First-principles data

## adsorbate-free α-quartz SiO2(0001) slab capped by siloxane linkages, reaction BCl3 → BCl2* + Cl* (dissociative adsorption), 1.44 nm² supercell
transition-state theory on HSE06-D3(BJ)//r2SCAN+rVV10 with a CCSD(T) cluster correction results
remark: r2SCAN+rVV10 missed its lab check on barriers; may be largely strain
log10(k/s⁻¹) from the adsorbed state at 300 °C: -19.8
log10(k/s⁻¹) from the adsorbed state at 400 °C: -15.2

## Si(100)-(2×1) with H-Si-Si-H surface dimers, reaction Si-H* + Si2Cl6 → Si-Si(SiCl3)Cl2* + HCl (ligand exchange on a hydrogen-ended surface; SiCl3 = trichlorosilyl), 1.18 nm² surface cell
transition-state theory on HSE06-D3(BJ)//r2SCAN+rVV10 results
remark: not checked against measurements
log10(k/s⁻¹) from the adsorbed state at 300 °C: -2.8
log10(k/s⁻¹) from the adsorbed state at 400 °C: -0.5

## otherwise H-covered Si(001)-2×1, with one Ge atom just under the site, reaction SiHCl3(g) → SiHCl2* + Cl* (dissociative adsorption) at the two atoms of one dimer (bare Si and bare Si), 2.36 nm² cell
transition-state theory on rev-vdW-DF2//r2SCAN+rVV10 results
remark: r2SCAN+rVV10 missed its lab check on barriers
log10(k/s⁻¹) from the adsorbed state at 800 °C: 10.9
log10(k/s⁻¹) from the adsorbed state at 1000 °C: 11.1